First-principles data

formula	system	method	remark	energy relative to the polar Pca21 phase [meV per formula unit]
t-phase ZrO2 (space group P42/nmc) with 3.12 cation% Y and 3.12 cation% Ta	0 GPa, Zr30YTaO64 quasirandom supercell, single configuration	r2SCAN	the same calculation in r2SCAN+rVV10 missed its lab check	27.3
antipolar orthorhombic (Pbca) ZrO2 with Sr on 3.12% of the cation sites and compensating vacancies on 1.56% of the O sites	stress-free, one quasi-random Zr31SrO63 cell	r2SCAN	not checked against measurements	-10.1